Crystal  Space group  Case  Method  Remark  Result  experimental value
Sr2ZrNbO6  I4/m  -  r2SCAN  -  calculated density 5.596 g/cm³; average distance from each atom to its closest neighbor 2.153 Å; lattice constant a 5.725 Å; unit-cell parameter c 8.245 Å; average of the 6 shortest interatomic distances from the Nb site 2.023 Å  -
Co3Ru3MoTa  No. 115  -  SevenNet-0 (machine-learned potential)  -  second-order elastic constant C44 41.04 GPa; isotropic Poisson ratio (VRH) 0.428; speed of sound (longitudinal, polycrystalline) 4.721 km s⁻¹; polycrystalline shear wave velocity 1.677 km s⁻¹; Debye characteristic temperature from elastic data 238.7 K  -
Rh3Mn2Ge  No. 164  at 6 GPa  rVV10  -  V/N 14 Å^3/atom  -
WVO4  No. 26  -  r2SCAN+rVV10  -  net magnetization 0.3 μB/atom  -
Li2MgSn  F-43m  -  SevenNet-0 (machine-learned potential)  -  speed of sound (longitudinal, polycrystalline) 3.484 km s⁻¹; polycrystalline shear wave velocity 1.362 km s⁻¹; Debye characteristic temperature from elastic data 169.9 K  -
beta-plumbous oxide  No. 57  -  r2SCAN+rVV10  -  electron band mass 0.33 m_0  -
FeCo5  No. 65  -  r2SCAN  -  electronic DOS in a window of about ±0.2 eV centered on the Fermi energy 0.612 states/eV per atom; spin polarisation in the vicinity of the Fermi level -55.75 %; maximum spin magnetic moment on a single atom 2.957 μ_B  -
Na3NbS2Se2  Cmm2  on the lattice of Ag3NbS2Se2  RS-DDH  -  calculated minimum direct band gap 4.217 eV  -
Au2SrGeO4  No. 23  -  PBEsol  doubtful  average distance from each atom to its closest neighbor 1.955 Å; lattice constant a 5.673 Å; average of the 2 shortest interatomic distances from the O site 1.926 Å  -
V2W2Mo3  C2/m  -1.5% biaxial strain in the (001) plane  r2SCAN  -  V/N 15 Å^3/atom  -
MoHf4Se5Te5  No. 156  -  r2SCAN+rVV10  -  E_form -1.0 eV/atom  -
GeS  P4/nmm  -  TASK  -  threshold energy for strong absorption (10 per micrometer) 1.500 eV; reflectance (589 nm) 53.52 %; optical constant n at 589 nm 5.274; k at 589 nm 2.455; optical constant n at 193 nm 1.086; k at 193 nm 2.147  GeS (Pnma): refractive index = 3.267 (at 589 nm)
Cu3PO4  P-3m1  -  rev-vdW-DF2  -  electron band mass 0.81 m_0  -
Ruddlesden-Popper dibarium stannate  -  +2% uniaxial strain along [110]  SCAN  -  electron band mass 0.40 m_0  -
Au4Ni3  No. 139  +2.4% uniaxial strain along [100]  PET-OMat-S (machine-learned potential)  -  total energy per atom referenced to zero strain 0.825 meV/atom; tension-positive uniaxial stress 0.643 GPa  -
C8H9NTe  P-1  -  HSE06+D3  -  calculated minimum direct band gap 2.545 eV  -